First-principles data

At the PBEsol+DMFT level, Nb$_2$Ta$_2$CN$_3$ (space group P3m1) shows a largest long-lived d-shell local moment in the paramagnetic state of 0.122 μB, a largest instantaneous d-electron local moment of 1.643 μB and a quasi-particle mass in units of the bare band mass of 1.067. According to PBEsol+DMFT, PtPd$_3$Mn$_4$ (space group I4/mmm) (under uniaxial strain of -1.2% in the [100] direction) has a largest long-lived d-shell local moment in the paramagnetic state of 3.955 μB and a largest instantaneous d-electron local moment of 4.045 μB.